crystal  space group  case  theory  bond distance r_Cd–S (bond with the largest elongation, shear strain 0%) [Å]  bond distance r_Cd–S (bond with the largest elongation, shear strain 1.4%) [Å]  bond distance r_Cd–S (bond with the largest elongation, shear strain 3.5%) [Å]  bond distance r_Cd–S (bond with the largest elongation, shear strain 7%) [Å]  bond distance r_Cd–S (bond with the largest elongation, shear strain 10.5%) [Å]  bond distance r_Cd–S (bond with the largest elongation, shear strain 14%) [Å]
CdS  P6_3mc, no. 186  hexagonal wurtzite, shear plane (0001), shear direction [2-1-10], cell otherwise free to deform  DFT (r2SCAN)  2.549  2.549  2.550  2.552  2.555  2.559